DFT results

r²SCAN run on Mo8 Si6 Ta1 V1 (C2, #5) finished: N(E) within ~0.4 eV of EF = 0.600 states/eV per atom
SOGGA run on TiTaNiAl5 (P4/mmm) finished: N(E) within ~0.4 eV of EF = 0.746 states/eV per atom, spin polarization ratio near the Fermi energy = 2.36 %, largest atomic spin magnetic moment = 0.399 Bohr magnetons
HSE12s run on Sr2Au (I4/mcm), neutral N interstitial, 24-atom cell finished: N(E) within ~0.4 eV of EF = 0.562 states/eV per atom
r²SCAN run on As5 La8 P1 (I-4, #82), Sb on the As site (Sb_As) (site 2 of 2), 10% Sb-doped finished: N(E) within ~0.4 eV of EF = 0.797 states/eV per atom